{"compound": "cristobalite-like GeSe2", "space_group": "I-42d", "system": "Mn on Ge's site", "method": "r²SCAN+rVV10", "local moment on the Mn atom (charge -1, in its PAW sphere) [μB]": 3.79, "local moment on the Mn atom (charge -2, in its PAW sphere) [μB]": 4.28}